First-principles data

Task: estimate the HSE result for BaSrZn2O2S2 (Amm2).
Answer: calculated smallest direct gap 3.791 eV